DFT results

monoclinic ZrO2 (P21/c), N on O's site, charge 0, spin 1/2, on the O site with 3 Zr at a mean 2.09 Å, about C1 symmetry, nucleus: Zr with 6 O at 2.04 to 2.27 Å and 1 N at 2.20 Å, 2.2 Å from the atom with the most spin | DD-PBE0 on HSE06 geometries (remark: this charge is never the stable one; the isotropic part is numerically unsure by about 3 MHz; the isotropic part lacks core polarization) | isotropic ⁹¹Zr hyperfine coupling a: 9.32 MHz